| Crystal | Symmetry | System | Theory | Remark | Result |
|---|---|---|---|---|---|
| CH3 adsorbed on RuAl(110) exposing both Al and Ru atoms | - | - | rev-vdW-DF2 | - | ΔE_ZPE upon adsorption 0.09 eV; q_Bader(ads) -0.50 e; work-function difference between the surface with and without the adsorbate, one adsorbate per 1.01 nm² -0.27 eV; highest unscaled harmonic adsorbate frequency ω_max 2903 cm^-1 |
| clean (10-10) surface of GaN | - | reaction CBr4(g) → CBr3* + Br* (dissociative adsorption; CBr3 goes to the Ga atom and Br to the N atom) at two bonded surface atoms (bare Ga and bare N), 1.32 nm² surface cell | r2SCAN+rVV10 | not checked against measurements | energy of adsorption before reaction, with negative values for bound states -1.11 eV; energy of the product relative to the separated reactants -1.66 eV |
| Br in place of one Ni atom 4.3 Å below the Al-terminated NiAl(100) surface | - | - | BEEF-vdW on rescaled rev-vdW-DF2 geometries | the same calculation in rev-vdW-DF2 missed its lab check on pure metals; the clean slab may be magnetic; run without spin, though it may be magnetic | E_sub (Br from HBr(g) − ½ H2(g), Ni to FM bulk Ni) 4.98 eV |
| pristine copper (100) substrate | - | surface Cu atom (bonded to 8 Cu, and to C of the adsorbate; 0.1 Å above the adsorbate-free surface's top heavy atom; one of 2 alike) beside the adsorbed product of the step ZnEt2 → ZnEt* + Et*, areal coverage of 0.99 per square nanometer | RPBE ΔSCF on r2SCAN+rVV10 geometries | its lab check passed, but had no case like this; the product may have lower forms | Cu 2p3/2 binding energy (referenced to the Fermi level, calibrated to one measured line) 932.55 eV; Cu 2p3/2 binding energy shift relative to the substrate peak -0.27 eV |
| HBr adsorbed on Mo(321) with an Br precoverage of 6.3 nm⁻² | - | surface cell area 1.11 nm² | rev-vdW-DF2 | - | intra-adsorbate Br–H bond length 1.44 Å |
| rutile (titania) | - | substitutional Ga on the Ti site next to a H interstitial defect (Ga_Ti–H_i), charge 0, C1 symmetry, local vibrational mode: the highest of 2, mainly a stretch of O-H | r²SCAN | the perfect host has unstable modes in r2SCAN | Δω_harm (H→D at the defect) -964.2 cm^-1; harmonic isotopic frequency ratio ω_H/ω_D (D substituted for the H atom of the defect) 1.375; ¹⁶O → ¹⁸O isotope shift of the harmonic frequency for an O atom 0.98 Å from the defect H atom -11.2 cm^-1 |
| second intermediate in the aqueous cleavage of the Si-Ge bond of SiH(GeH3)2-GeH3 (a cluster model of SiGe) by F⁻ with NH4⁺ | - | 3 further explicit waters, etchant at 1 mol/L, its parts already together, associative path; at this point: with the bond broken and a new group on the center | B3LYP-D4/C-PCM | - | silicon–germanium separation along the bond to the leaving group 3.556 Å; new Si–F bond length 1.698 Å; angle between the newly formed bond and the leaving-group bond 163 ° |
| slab model of the monoclinic ZrO2 (001) surface (P21/c, free-standing, 6 cation layers) | - | 2×1 surface cell, unpassivated surfaces, 2 Nd_Zr and 1 V_O per 54 Å² supercell, dopants in the first (outermost) cation layer | PBEsol on r2SCAN+rVV10 geometries | not checked against measurements; includes a lasting rearrangement of the host | Nd dopant solution energy vs. hexagonal Nd2O3 taken in and monoclinic ZrO2 expelled -0.346 eV per Nd; Δ(E_vac,near − E_vac,far) on doping (faces near to and far from the dopants) -1.80 eV |
| one additional B atom incorporated in an amorphous Ti37Al27C36 matrix | - | in one cell, at the most stable site, with nearby atoms C 1.63, Ti 2.32, Ti 2.35, Ti 2.36, Ti 2.38, Ti 2.43, Ti 2.48 Å away | r²SCAN | a most stable site has a host atom moved to another place, and a lower one may have been missed; a learned potential made the glass | ν_min of the three B modes (host fixed) 409 cm^-1; second-highest of the three vibrational frequencies of B in the frozen host 522 cm^-1; B vib. freq. (highest of 3, fixed host) 665 cm^-1 |
| alpha-aluminium oxide | - | substitutional Zn on the Al site next to substitutional Zn on the Al site (Zn_Al–Zn_Al), ground-state configuration in each charge state | HSE06 | the supercell may bias an open shell's anisotropy; not checked against measurements | lowest eigenvalue of the elastic dipole tensor in charge state 0 (positive for lattice expansion) 11.5 eV; intermediate eigenvalue of the elastic dipole tensor in charge state 0 (positive for lattice expansion) 17.9 eV; maximum eigenvalue of the elastic dipole tensor P_ij for q = 0 (positive = expansive) 19.9 eV |
| F added to a regular Si-Si bond near the interface of SiO2 on Si-strained Si0.75Ge0.25(001) | - | in the Si0.75Ge0.25, 1.5 Å away from interface 1 | HSE06 | one site in one model; the passivant doesn't stay bonded at the defect; the defect moves or rebonds away from this site | integrated spin density in charge state +1 0.00 Bohr magnetons; nearest-neighbour distance of the F atom (F–Si), q = +1 1.601 Å; IAO partial charge on F (charge state +1) -0.54 e |
| monoclinic zirconium oxide | P21/c | diffusion of interstitial Fe, path: the lowest for long-range travel along one line, charge +3 | PBEsol | a change of spin could lower the barrier; a rival form or path lies close; the supercell may bias an open shell's anisotropy; not checked against measurements | minimum eigenvalue of ΔP_ij = P_ij(saddle) − ⟨P_ij(ground state)⟩, averaged over orientations, P being the elastic dipole tensor (positive for expansion) 0.3 eV; middle eigenvalue of ΔP = P_saddle − ⟨P_ground state⟩, with ⟨ ⟩ the average over orientations (positive for lattice expansion) 8.0 eV; largest eigenvalue of ΔP_ij = P_ij(saddle) − ⟨P_ij(ground state)⟩ averaged over orientations (positive for lattice expansion) 17.8 eV |
| (101) surface of α-cristobalite SiO2 with 4.9 Q³ silanols per nm² | - | reaction O-AlMe2* + H2O2 → O-AlMe(OMe)* + H2O (oxidant's insertion; following O-H* + AlMe3 → O-AlMe2* + CH4; the grafted Al is bonded to one O and one OH of the surface), 1.63 nm² supercell | transition-state theory on rev-vdW-DF2//r2SCAN+rVV10 | not checked against measurements; a lower path may exist | common logarithm of the rate coefficient in s⁻¹ for reaction from the adsorbed state at T = 100 °C 8.9; common logarithm of the rate coefficient in s⁻¹ for reaction from the adsorbed state at T = 200 °C 10.1; common logarithm of the rate coefficient in s⁻¹ for reaction from the adsorbed state at T = 300 °C 10.8; common logarithm of the rate coefficient in s⁻¹ for reaction from the adsorbed state at T = 400 °C 11.4 |
| rearranged form of fluorinated β-Ga2O3(010), with terminal F and bridging F, after replacing 0.7 O per nm² by 2 F each | - | reaction O(surface) + F2(g) → 2 F(surface) + 1/2 O2(g), 1.37 nm² cell | r2SCAN+rVV10 | not checked against measurements; a rebuilt layer, which a real surface needn't reach | mean ΔE_rxn from zero up to this coverage -3.78 eV |
| an intermediate of the gas-phase ligand exchange Ta(N(CH3)2)5 + Al(CH3)3 → Ta(N(CH3)2)4(CH3) + Al(N(CH3)2)(CH3)2 | - | singlet, with both the old and the new bonds | ωB97X-D3(BJ) | - | distance between the Al and N atoms that become bonded in the reaction 1.94 Å; Mayer bond order of the Al–N bond formed in the reaction 0.61 |
| otherwise bare InSb(110) | - | reaction H2(g) + CH3* → H* + CH4(g) (exchange with a surface group; the molecule's H atom bonds to the surface group's C atom, and the rest of the molecule stays on the surface) at a surface In atom, H on an adjacent Sb, 1.80 nm² surface cell | transition-state theory on ωB97M-V//r2SCAN+rVV10 | not checked against measurements | log10 of the gas-surface reaction rate in s⁻¹ per free site at a reactant gas pressure of 1 Torr and 300 °C -10.9; log10 of the gas-surface reaction rate in s⁻¹ per free site at a reactant gas pressure of 1 Torr and 400 °C -8.8; log10 of the gas-surface reaction rate in s⁻¹ per free site at a reactant gas pressure of 1 Torr and 500 °C -7.3 |